Within SCAN, TiCuCoAl in F-43m (remark: doubtful: a missing or small moment may come from starting with too little spin, or none) is found to have a formation energy per atom of -0.47 eV/atom.